DFT results

crystal	space group	system	theory	result
magnesium cadmium mercury telluride (MgCdHg4Te6)	No. 156	+1% (0001) biaxial strain	PET-OMat-S (machine-learned potential)	energy relative to the unstrained structure 1.549 meV/atom; mean in-plane stress σ∥ (positive = tensile) 0.681 GPa
Mg2Cd2HgSeTe4	No. 8	-1% (010) biaxial strain	DFT-PBEsol	energy relative to the unstrained structure 1.281 meV/atom; mean in-plane stress σ∥ (positive = tensile) -0.628 GPa
Mo2Ru2CoIrSi6	No. 42	+2.4% shear, axes [010] and [001]	PET-OMAD-S (machine-learned potential)	energy relative to the unstrained structure 1.249 meV/atom; tangential stress 1.141 GPa
molybdenum dinitride	No. 187	+1.5% (0001) biaxial strain	DFT-r2SCAN	energy relative to the unstrained structure 8.158 meV/atom; mean in-plane stress σ∥ (positive = tensile) 9.410 GPa
Sr2ScSbO6	I4/m	+1.6% biaxial strain in the (110) plane	DFT-r2SCAN	energy relative to the unstrained structure 6.915 meV/atom; mean in-plane stress σ∥ (positive = tensile) 5.155 GPa
TaNbCuAl3 intermetallic	No. 160	[1-100] axis strained uniaxially by -2%	DFT-PBEsol	energy relative to the unstrained structure 5.611 meV/atom; uniaxial normal stress (compression negative) -6.165 GPa
chalcostibite CuSbS2	Pnma	+3% uniaxial strain along [100], other dimensions held	DFT-PBEsol	energy relative to the unstrained structure 6.046 meV/atom; uniaxial normal stress (compression negative) 3.143 GPa
lithium gold hydride (LiAuH2)	No. 166	[0001] axis strained uniaxially by +3%	DFT-r2SCAN	energy relative to the unstrained structure 2.409 meV/atom; uniaxial normal stress (compression negative) 2.589 GPa